| crystal | space group | theory | DOS within ~0.2 eV of E_F [states/eV per atom] |
|---|---|---|---|
| RhAuPb4 intermetallic | I422, No. 97 | LDA | 0.517 |
| Ga2S2Se | P-3m1, No. 164 | rVV10 | 0.559 |